bare β-Si3N4(0001), C atom (in C11H22HfN3; bonded to 2 C and Hf, and to Si of the surface) of reacted HfCp(NMe2)3 (split into C11H22HfN3 (on N and Si) and H (on N)), coverage 0.67 per nm² by r2SCAN on r2SCAN+rVV10 geometries (remark: the surface is metastable, as it has a lower form; other products may be lower) -> net Bader charge of the carbon atom in the ground state -0.75 e, atoms-in-molecules (AIM) charge on C with the core vacancy present and its charge counted -1.46 e, increase in the adsorbate's Bader electron population with the core hole (an overestimate of the charge transfer) 0.21
4H-silicon carbide, vanadium dopant on a Si site next to a S dopant on a C site, 4H polytype, charge +1, spin 1, on the quasi-cubic site of C and the quasi-cubic site of Si, about C3v symmetry, nucleus: Si with 4 C at 1.85 to 1.93 Å, 2.71 Å from the atom with the most spin, mean of 3 alike by HSE06 (remark: the isotropic part lacks core polarization) -> ²⁹Si Fermi contact term -17.8 MHz, anisotropic ²⁹Si hyperfine constant b (A∥ = a + 2b) -0.84 MHz
dinickel silicide (Ni<sub>2</sub>Si) [No. 62], Y dopant on a Si site (Y<sub>Si</sub>) by r2SCAN (remark: not checked against measurements) -> defect formation energy of dissolved Y, chemical potentials fixed by bulk Y and bulk Si 2.17 eV
molybdenum disilicide (MoSi<sub>2</sub>) [No. 139], interstitial vanadium diffusion by PBEsol on r2SCAN geometries (remark: not checked against measurements; may not be converged with the cell's size) -> formation energy of the highest transition state for V migration, referenced to bulk V 6.67 eV